Within r²SCAN, ZnRh<sub>2</sub>Fe [P4/mmm] is found to have a mean atomic volume of 13.3 A^3/atom. ordered K<sub>0.5</sub>Na<sub>0.5</sub>BiTiO<sub>4</sub> [P2<sub>1</sub>] was studied in r²SCAN+rVV10, where its mean atomic volume equals 13.7 A^3/atom. GaCu<sub>2</sub>S<sub>3</sub> [Cc] was studied in r²SCAN, where its mean atomic volume equals 18.2 A^3/atom. Within GGA-PBEsol, SrK<sub>6</sub>Si<sub>4</sub>O<sub>12</sub> [C2/m] is found to have a mean atomic volume of 16.3 A^3/atom.